Simulation summary

Ga3AlSe4 (space group P63mc) / r²SCAN+rVV10 / magnetization M: 0.00 μ_B/atom
O$_6$SbScSr$_2$ (space group P2$_1$/c, monoclinic) / r²SCAN / E$_f$: -2.96 eV/atom
ordered InAs$_{0.875}$P$_{0.125}$(311) surface (space group F$\bar{4}$3m, cubic) / r²SCAN+rVV10 / surface formation energy: 0.86 J/m²
BBeLi (space group P2$_1$/m, monoclinic) / r²SCAN+rVV10 / V/N: 10.5 Å³ per atom
BLaO$_5$Si(10$\bar{1}$0) surface (space group P3$_1$, trigonal) / r²SCAN / surface formation energy: 1.09 J/m²
Lu$_2$O$_6$W (space group P2$_1$2$_1$2$_1$, orthorhombic), temperature: 300 / Boltzmann equation in r²SCAN / isotropic average of the lattice thermal conductivity at 300 K at the r2SCAN level: 3.09 W m-1 K-1 / smallest eigenvalue of the κ$_L$ tensor at 300 K (r2SCAN-BTE): 3.01 W m-1 K-1 / κ$_{ph}$ anisotropy ratio (max/min, 300 K, r2SCAN-BTE): 1.04 / mean phonon Γ/ω (r2SCAN, 300 K): 2.5 % / fractional contribution of intermode tunnelling to κ$_{ph}$ at T = 300 K from the phonon Boltzmann equation in r2SCAN: 13.27 %
antiperovskite Er3TlC / r²SCAN / density: 10.56 g/cm3 / energy relative to competing phases: -164 meV/atom / N(E$_F$): 0.05 per eV per atom
beta-BMo (space group Cmcm, orthorhombic) / r²SCAN, from the optical spectrum / plasma frequency ω$_p$ of the free electrons: 6.85 eV
clinosafflorite (As$_2$Co) / r²SCAN / density: 7.54 g/cm3 / energy relative to competing phases: -24 meV/atom / atomisation energy per atom: 3.77 eV/atom [experiment: density = 7.2 g/cm³]
Co$_{13}$Fe$_4$Sm$_2$ (space group R3m, rhombohedral) / r²SCAN / B$_0$: 146 GPa
spinel MgIn2O4 (space group Fd-3m) / r²SCAN / phonon thermal conductivity κ$_{ph}$ in the direction where it is highest, from the Boltzmann equation with r2SCAN at 300 K: 24.61 W m-1 K-1
GdO$_6$TaTi (space group P312, trigonal), temperature: 300 / Boltzmann equation in the hybrid HSE06 / mean frequency-normalised phonon linewidth at 300 K from HSE06 Boltzmann transport: 4.11 % / relative coherence contribution to the lattice thermal conductivity at 300 K (BTE, HSE06): 12.35 %